{"compound": "TaNiSi", "space_group": "F-43m", "system": "at 10 GPa", "method": "WC", "N(E) within ~0.2 eV of EF [states/eV per atom]": 0.713, "average vF [10⁵ m/s]": 3.929}